Calculated properties

Formula	Theory	Remark	Result
SnO2-GeO2-In2O3 glass (molar ratio 57.9:32.8:9.3)	r2SCAN+rVV10	a learned potential made the glass	density 6.027 g/cm³; Young's modulus 111 GPa; mean coordination of the cations 5.50; mean bond length 2.020 Å; formation energy -1.73 eV/atom
amorphous Si0.4B0.39Zn0.21O1.595	r2SCAN+rVV10	a learned potential made the glass	density 2.665 g/cm³; Young's modulus 54.0 GPa; mean coordination of the cations 3.67; mean bond length 1.622 Å; formation energy -2.56 eV/atom
amorphous Hf0.68Al0.17Si0.08Y0.07O1.88	r2SCAN+rVV10	a learned potential made the glass	density 7.724 g/cm³; Young's modulus 135 GPa; mean coordination of the cations 5.91; mean bond length 2.055 Å; formation energy -3.59 eV/atom
amorphous Lu0.37Hf0.34Ti0.29O1.815	r2SCAN+rVV10	a learned potential made the glass	density 7.728 g/cm³; Young's modulus 126 GPa; mean coordination of the cations 5.98; mean bond length 2.109 Å; formation energy -3.64 eV/atom
amorphous Ta59Ti41 oxide	r2SCAN+rVV10	a learned potential made the glass	density 6.444 g/cm³; Young's modulus 104 GPa; mean coordination of the cations 5.72; mean bond length 1.957 Å; formation energy -3.12 eV/atom
amorphous Ge30In18Te52	r2SCAN+rVV10	a learned potential made the glass	density 5.663 g/cm³; Young's modulus 28.4 GPa; mean coordination 3.18; mean bond length 2.788 Å; formation energy -0.0879 eV/atom
amorphous Ta0.81Sr0.12Mg0.07O2.215	r2SCAN+rVV10	a learned potential made the glass	density 7.282 g/cm³; Young's modulus 89.7 GPa; mean coordination of the cations 5.90; mean bond length 2.069 Å; formation energy -3.08 eV/atom
amorphous As35Ge19S46	a learned potential	-	density 3.309 g/cm³; number density 36.39 atoms/nm³; mean coordination 2.728
amorphous Ge14In16Sb17Te53	r2SCAN+rVV10	a learned potential made the glass	density 5.791 g/cm³; Young's modulus 24.6 GPa; mean coordination 3.00; mean bond length 2.848 Å; formation energy -0.0885 eV/atom
amorphous Hf0.45Ti0.3Al0.25O1.875	r2SCAN+rVV10	a learned potential made the glass	density 6.543 g/cm³; Young's modulus 136 GPa; mean coordination of the cations 5.77; mean bond length 1.999 Å; formation energy -3.48 eV/atom
amorphous Zn0.49Zr0.28Ga0.16Sn0.07O1.43	r2SCAN+rVV10	a learned potential made the glass	density 5.596 g/cm³; Young's modulus 112 GPa; mean coordination of the cations 5.01; mean bond length 2.028 Å; formation energy -2.36 eV/atom
amorphous Al0.94Nb0.06O1.56	r2SCAN+rVV10	a learned potential made the glass	density 3.337 g/cm³; Young's modulus 159 GPa; mean coordination of the cations 4.69; mean bond length 1.826 Å; formation energy -3.19 eV/atom
amorphous Si23Se77	r2SCAN+rVV10	a learned potential made the glass	density 3.573 g/cm³; Young's modulus 11.1 GPa; mean coordination 2.46; mean bond length 2.306 Å; formation energy -0.253 eV/atom
amorphous Zn0.77Ge0.23O1.23	r2SCAN+rVV10	a learned potential made the glass	density 5.264 g/cm³; Young's modulus 83.8 GPa; mean coordination of the cations 4.24; mean bond length 1.936 Å; formation energy -1.63 eV/atom
amorphous Zn0.65Zr0.28Ga0.07O1.315	r2SCAN+rVV10	a learned potential made the glass	density 5.549 g/cm³; Young's modulus 109 GPa; mean coordination of the cations 4.85; mean bond length 2.033 Å; formation energy -2.33 eV/atom
amorphous Ge15S10Se51Si24	r2SCAN+rVV10	a learned potential made the glass	density 3.478 g/cm³; Young's modulus 15.6 GPa; mean coordination 2.75; mean bond length 2.339 Å; formation energy -0.350 eV/atom
amorphous HfLaOxNy (Hf:La = 65:35, O:N = 94:6)	r2SCAN+rVV10	a learned potential made the glass	density 8.119 g/cm³; Young's modulus 111 GPa; mean coordination of the cations 6.40; mean bond length 2.259 Å; formation energy -3.62 eV/atom
amorphous Ge41Sb19Te27Se13	r2SCAN+rVV10	a learned potential made the glass	density 5.439 g/cm³; Young's modulus 29.5 GPa; mean coordination 3.11; mean bond length 2.650 Å; formation energy 0.0347 eV/atom
amorphous Sn0.8Si0.2O2	r2SCAN+rVV10	a learned potential made the glass	density 5.682 g/cm³; Young's modulus 107 GPa; mean coordination of the cations 5.46; mean bond length 2.001 Å; formation energy -1.94 eV/atom
amorphous Co58Cr10Ga17Nb15	r2SCAN meta-GGA	a learned potential made the glass	density 8.493 g/cm³; mean coordination 12.4; mean bond length 2.625 Å; formation energy 0.0473 eV/atom
amorphous Ni65Zr35	r2SCAN meta-GGA	a learned potential made the glass	density 8.040 g/cm³; mean coordination 11.9; mean bond length 2.724 Å; formation energy -0.338 eV/atom
amorphous Ta0.52Ba0.27Te0.21O1.99	r2SCAN+rVV10	a learned potential made the glass	density 6.583 g/cm³; Young's modulus 58.0 GPa; mean coordination of the cations 5.96; mean bond length 2.279 Å; formation energy -2.74 eV/atom
amorphous SiCaYOxNy (Si:Ca:Y = 50:26:24, O:N = 53:47)	r2SCAN+rVV10	a learned potential made the glass	density 3.544 g/cm³; Young's modulus 119 GPa; mean coordination of the cations 4.98; mean bond length 2.109 Å; formation energy -2.39 eV/atom
amorphous B15Fe55P17Zr13	r2SCAN meta-GGA	a learned potential made the glass	density 6.648 g/cm³; mean bond length 2.557 Å; formation energy -0.278 eV/atom
amorphous B6Co65Si14Y15	r2SCAN meta-GGA	a learned potential made the glass	density 6.969 g/cm³; mean coordination 11.7; mean bond length 2.636 Å; formation energy -0.131 eV/atom
amorphous Bi0.26Ge0.09Te0.65O1.87	r2SCAN+rVV10	a learned potential made the glass	density 6.268 g/cm³; Young's modulus 44.5 GPa; mean coordination of the cations 4.53; mean bond length 2.079 Å; formation energy -1.23 eV/atom
amorphous BSiOxNy (B:Si = 67:33, O:N = 50:50)	r2SCAN+rVV10	a learned potential made the glass	density 2.233 g/cm³; Young's modulus 94.3 GPa; mean coordination of the cations 3.29; mean bond length 1.530 Å; formation energy -1.74 eV/atom
amorphous B5Fe70P18Si7	r2SCAN meta-GGA	a learned potential made the glass	density 6.829 g/cm³; mean coordination 11.7; mean bond length 2.516 Å; formation energy -0.121 eV/atom
amorphous Nb68La32 oxide	r2SCAN+rVV10	a learned potential made the glass	density 5.035 g/cm³; Young's modulus 71.1 GPa; mean coordination of the cations 6.23; mean bond length 2.171 Å; formation energy -3.17 eV/atom
amorphous Ge45Ga16Se39	r2SCAN+rVV10	a learned potential made the glass	density 4.960 g/cm³; Young's modulus 49.5 GPa; mean coordination 3.40; mean bond length 2.474 Å; formation energy -0.183 eV/atom
amorphous As5S54Sb31Se10	r2SCAN+rVV10	a learned potential made the glass	density 4.043 g/cm³; Young's modulus 20.4 GPa; mean bond length 2.473 Å; formation energy -0.144 eV/atom
amorphous Hf0.65Sc0.35O1.825	r2SCAN+rVV10	a learned potential made the glass	density 7.638 g/cm³; Young's modulus 132 GPa; mean coordination of the cations 6.09; mean bond length 2.097 Å; formation energy -3.75 eV/atom